Simulation summary

* triclinic Be15In2Ge15N32 in No. 1: GGA-PBEsol atomic volume 9.5 A^3/atom
* monoclinic ordered In0.875Al0.125As (102) in No. 5: r2SCAN+rVV10 surface energy σ 0.72 J/m²
* tetragonal KCu6O8 in No. 139: r²SCAN net magnetic moment μ 0.00 μB/atom
* orthorhombic HgBe2Te3 in No. 44: r2SCAN+rVV10 crystallographic density Dx 6.45 g cm⁻³, ΔE vs. competing phases 24 meV per atom, E_coh per atom 3.01 eV/atom
* LiAs3O8 in P21/c: HSE calculated electronic band gap 3.01 eV
* monoclinic DyLuCu2O4 in No. 10: r²SCAN conduction-band density of states effective mass 0.90 m0, hole density-of-states effective mass 14.15 m0, r²SCAN mean hole effective mass mh* 2.93 m0, minimum energy separation to the next conduction band for states near the CBM 0.25 eV, m*e along the lightest axis 0.55 m0, effective electron mass mn* in the direction of largest mass 0.91 m0
* Fe2Ga in I4/mmm, (103) surface: r²SCAN vacuum work function 4.69 eV
* monoclinic NaAgAl2(CO3)2(OH)4 in No. 12: r²SCAN ΔEf -1.80 eV/atom
* trigonal La2PF2 in No. 164: r²SCAN atomic volume 20.9 A^3/atom
* orthorhombic niobium oxytrifluoride (NbOF3) in No. 63: HSE calculated electronic band gap 4.04 eV
* triclinic copper metavanadate (CuV2O6) in No. 2: r2SCAN+U ΔEf -2.00 eV/atom
* orthorhombic Pb2ZrO6 in No. 60: r²SCAN atomic volume 13.3 A^3/atom
* orthorhombic BaIrTe3 in No. 62: r²SCAN atomic volume 30.7 A^3/atom
* tetragonal Sc4TaGe3 in No. 140: GGA-PBEsol mean formation energy of a set of vacancies 1.92 eV
* tetragonal Sc4WRu5 in No. 83: r²SCAN crystallographic density Dx 9.01 g cm⁻³, E_coh per atom 6.11 eV/atom, density of states at the Fermi level 0.345 per eV per atom
* Y2Ti3O9 in Pnma: the study of doping limits (r2SCAN, against HSE06's band edges) upper limit of the Fermi level under n-type doping, measured down from the CBM 0.06 eV, p-type dopability limit above the valence band edge 2.49 eV
* Y2AlIrMo2O12 in P21: r²SCAN bulk modulus B0 181 GPa
* tetragonal CrW2O6 in No. 136: r²SCAN net magnetic moment μ 0.00 μB/atom
* hexagonal CsTh4Al3Si7 in No. 187: r²SCAN ΔEf -0.43 eV/atom
* hexagonal Li9B6As in No. 193: r2SCAN+rVV10 ΔEf -0.32 eV/atom
* Pr3P2 in R-3m: r2SCAN+rVV10 (remark: 4f moments left out) largest site-resolved magnetic moment 0.24 μ_B, μ_0M_s 0.00 T, magnitude of the spin polarisation P at the Fermi energy 0.00 %, energetic preference for ferromagnetism over the lowest-lying alternative ordering -12 meV per magnetic atom
* Zr3AsSe in Pnma: r²SCAN net magnetic moment μ 0.00 μB/atom
* monoclinic TiGe2F8 in No. 7: derived from HSE06, and from the study of self-trapping (r2SCAN+rVV10, with the carrier's self-interaction removed), with any spin-orbit correction calculated bandgap with any SOC correction, minus the depth of the hole polaron level 1.23 eV
* orthorhombic ordered Ga0.5Al0.5Sb in No. 31: r2SCAN+rVV10 atomic volume 28.8 A^3/atom
* trigonal Sr2Rh2Zn in No. 164: r2SCAN+rVV10 atomic volume 29.4 A^3/atom
* triclinic CuMg12BS14 in No. 1: r2SCANh ΔEf -1.45 eV/atom
* rhombohedral Rh2CuGa4 in No. 160, He interstitial (He_i): r²SCAN (remark: in a cell of 21 atoms) binding energy of an extra helium atom to the host lattice -1.13 eV, relaxation volume of one He interstitial 4.4 Å^3
* tetragonal TaSiAs (001) in No. 129: r²SCAN surface energy σ 0.56 J/m²
* hexagonal Hf3Te4 (21-30) in No. 176: r2SCAN+rVV10 surface energy σ 0.85 J/m²
* Co4Sc3Cr2V3O16 in P1: r²SCAN net magnetic moment μ 0.00 μB/atom
* orthorhombic CsZr4N5 (110) in No. 65: r2SCAN+rVV10 surface energy σ 1.16 J/m²
* monoclinic niobium(III) oxide (Nb2O3) in No. 15: r²SCAN crystallographic density Dx 6.87 g cm⁻³, ΔE vs. competing phases 39 meV per atom, E_coh per atom 6.82 eV/atom, density of states at the Fermi level 0.22 per eV per atom